DFT results

RPBE on rescaled r²SCAN geometries predicts that an added chlorine atom in amorphous Ti$_{42}$C$_{17}$N$_{41}$ (in one cell, at the highest saddle of the easiest endless path, with nearby atoms Ti 2.21, Ti 2.30, Ti 2.33, C 2.36 Å away, without zero-point energy) (remark: not checked against measurements; an unconverged hop may be higher; for H in metallic glasses such barriers are mostly above the measured ones; a learned potential made the glass) has an activation energy Q$_{p}$ for permeation from gaseous Cl$_{2}$ on a per-atom basis of 2.86 eV.